DFT results

Formula & Symmetry & Theory & Atomic volume [Å³/atom] \\
\hline
V64RhAl31C32 & P-6m2 & DFT-PBEsol & 12 \\
TaReSi & Pnma & DFT-r2SCAN & 15 \\